Calculations on the etch step (*O)SiF3 + ClF3(g) → *OClF2 + SiF4(g) (ClF3 breaking the last Si-O back bond; once the site has reacted with 1 HF) on α-quartz SiO<sub>2</sub>(0001) surface with 9.7 geminal OH groups per nm² (1.44 nm² slab model) with rev-vdW-DF2//r²SCAN+rVV10 (remark: r2SCAN+rVV10 missed its lab check on barriers; a lower path may exist) yield a reaction barrier measured from the adsorbed initial state of 1.24 eV, an E<sub>TS</sub> (relative to separated reactants) of 0.76 eV and an activation energy of the reverse reaction starting from the adsorbed products of 0.89 eV. With RPBE//r²SCAN+rVV10, we obtain for the etch step (*Ge)2(*GeI)GeI + Br(g) → (*Ge)2GeIBr + *GeI• (Br• breaking the Ge-Ge dimer bond) on (2×1)-reconstructed Ge(100) carrying one I on every dimer atom (A = 1.28 nm² per surface cell) (remark: r2SCAN+rVV10 missed its lab check on barriers; its electronic state is in doubt; semilocal DFT tends to lower or remove radicals' barriers; the etchant has already bound at the start; the saddle may be that of another motion) an E<sub>a</sub> from an intermediate of 0.47 eV.